Calculated properties

## (Mg, Cl)-codoped CuGaSe$_{2}$ (10^19 and 10^18.8 cm⁻³, respectively) grown with copper share 1 and anion share 1 at 400 °C
VASP (PBEsol with hybrid band edges) results
acceptor ionization energy: 0.0408 eV
decimal logarithm of the compensation charge density in cm⁻³: 19.17
supersaturation Δμ: 0.634 eV

## GeO2, doped with 10^15 cm⁻³ Ga, grown at 1150 °C with anion share 1 and 10^0 bar of hydrogen, annealed at 1025 °C
VASP (PBEsol with hybrid band edges) results
remark: hydrogen from H2 or its compound with the anion, whichever gives it the lower chemical potential
acceptor ionization energy: 0.178 eV

## crystal of MoTe$_{2}$ grown at anion share 0.5 and a temperature of 800 °C, with niobium doping of 10^20.32 per cm³
HSE06 with PBEsol spin-orbit shift results
acceptor ionization energy: 0.108 eV

## c-BN with 10^19.3 cm⁻³ of Be incorporated during growth at 1700 °C and anion share 1
VASP (PBEsol) results
acceptor ionization energy: 0.174 eV

## crystal of Cu$_{2}$O with sodium doping of 10^18 per cm³, thermally annealed at 600 °C following 910 °C growth at anion share 1 under hydrogen at 10^0 bar
Our DFT code (r2SCAN) results
remark: hydrogen from H2 or its compound with the anion, whichever gives it the lower chemical potential
acceptor ionization energy: 0.145 eV
decimal logarithm of the compensation charge density in cm⁻³: 16.3

## cubic GaN doped with magnesium to a concentration of 10^16.5 cm⁻³ and annealed at 900 °C after growth at 1370 °C, anion share 1 and a hydrogen pressure of 10^−1 bar
VASP (PBEsol with hybrid band edges) results
remark: hydrogen from H2 or its compound with the anion, whichever gives it the lower chemical potential
acceptor ionization energy: 0.127 eV

## CuScO2, doped with 10^19.6 cm⁻³ Mg, grown at 1100 °C with anion share 1 and copper share 1 and 10^−0.5 bar of hydrogen, annealed at 550 °C
VASP (PBEsol with hybrid band edges) results
remark: hydrogen from H2 or its compound with the anion, whichever gives it the lower chemical potential
acceptor ionization energy: 0.256 eV

## crystal of CuI grown at anion share 0.7 and a temperature of 200 °C, with lithium doping of 10^16.5 per cm³
HSE (33% exact exchange) with PBEsol spin-orbit shift results
acceptor ionization energy: 0.150 eV

## Ga-doped Ge with a doping level of 10^20.57 cm⁻³ and a growth temperature of 900 °C
VASP (PBEsol with hybrid band edges) results
acceptor ionization energy: 0.00817 eV
log10 dopant solubility [cm^-3]: 20.67